First-principles data

crystal, symmetry, case, theory, remark, result
orthorhombic GaIr4Mn3, "Pmmm, orthorhombic", -2.4% equibiaxial strain in (001), PBEsol, doubtful, longest Ga–neighbour distance in the first coordination sphere 2.773 Å; ε_⊥ (normal to the (001) plane) 2.267 %
Sc3InGaN5, Imm2, -1.5% biaxial strain in the (001) plane, HSE06, -, longest Ga–neighbour distance in the first coordination sphere 2.226 Å; ε_⊥ (normal to the (001) plane) 0.800 %
orthorhombic AlGa4InN6, "Cmmm, orthorhombic", -, HSE06, -, longest Ga–neighbour distance in the first coordination sphere 2.162 Å
monoclinic Al4As8Ga3In, "C2, monoclinic", at 4.5 gigapascals, HSE06, -, longest Ga–neighbour distance in the first coordination sphere 2.438 Å; relative volume change -5.297 %
orthorhombic AlGa3Ta4, "Pmm2, orthorhombic", -, r2SCAN, -, longest Ga–neighbour distance in the first coordination sphere 2.925 Å
monoclinic GaIn3S3Te, "Pm, monoclinic", +0.5% equibiaxial strain in (001), r2SCAN, -, longest Ga–neighbour distance in the first coordination sphere 2.702 Å; ε_⊥ (normal to the (001) plane) -0.172 %
orthorhombic CdGa3, "Cmmm, orthorhombic", uniaxially strained by +2% along [010], r2SCAN, -, longest Ga–neighbour distance in the first coordination sphere 3.093 Å; average lateral strain -0.938 %
monoclinic AsGa3In2P4, "Cm, monoclinic", uniaxially strained by +1% along [100], HSE06, -, longest Ga–neighbour distance in the first coordination sphere 2.459 Å; average lateral strain -0.207 %
Ga2GeO5, Pnnm, at 5 GPa, r2SCAN, -, longest Ga–neighbour distance in the first coordination sphere 2.083 Å; relative volume change -3.377 %
orthorhombic AlCu2Ga4InLa2, "Pmm2, orthorhombic", +1.5% equibiaxial strain in (100), r2SCAN, -, longest Ga–neighbour distance in the first coordination sphere 3.055 Å; ε_⊥ (normal to the (100) plane) -0.849 %
monoclinic Co6FeGa3, "P21/m, monoclinic", uniaxially strained by +1.5% along [100], PBEsol, -, longest Ga–neighbour distance in the first coordination sphere 2.908 Å; average lateral strain -0.485 %
Sc3GaAl4N8, Cm, +2% biaxial strain in the (010) plane, HSE06, -, longest Ga–neighbour distance in the first coordination sphere 2.054 Å; ε_⊥ (normal to the (010) plane) -1.414 %